Calculated properties

## MnMoN2 [P-6m2], (11-20) plane strained biaxially by +2%, remaining dimensions unchanged
HSEsol results
net spin moment: 0.00 μ_B/atom

## L12 Ni3Al
DFT (LDA) results
net spin moment: 0.16 μ_B/atom
expt.: saturation moment per atom 0.0563 μB (magnetization measurement)

## RuNbO4 [Cmmm], +0.8% biaxial strain in the (100) plane
DFT-PBE results
net spin moment: 0.01 μ_B/atom

## Co3NiSiGe [Pm]
DFT (LDA) results
net spin moment: 0.13 μ_B/atom

## CoTeO2F2 [C2/c]
DFT-r2SCAN results
net spin moment: 0.00 μ_B/atom

## Li2Ti2MnO7 [P2_1/m]
PBE+U results
net spin moment: 0.25 μ_B/atom

## Fe5ZnO8 [Cm]
DFT-r2SCAN results
net spin moment: 1.00 μ_B/atom
expt.: Zn0.5Fe2.5O4 (alloy, spinel, Fd-3m): saturation moment per atom 0.829 μB

## Fe4N [Pm-3m], +0.5% strain applied along the [001] axis
LDA (VWN) results
net spin moment: 1.45 μ_B/atom
expt.: unstrained Fe4N (γ' perovskite-type, Pm-3m): saturation moment per atom 1.74 μB (powder, 80 K, saturation magnetization)